Calculated properties

Task: estimate the hybrid DFT (HSE06) result for a N–Ta defect pair (N<sub>i</sub>–Ta<sub>Hf</sub>) in m-hafnium(IV) oxide (remark: Ta_Hf–N_i(-2) can rearrange into a lower defect; Ta_Hf–N_i can rearrange into a lower defect).
Answer: metastable (-1/-2) thermodynamic transition level above the valence band edge 2.79 eV and metastable (-1/-2) thermodynamic transition level below the conduction band edge 2.90 eV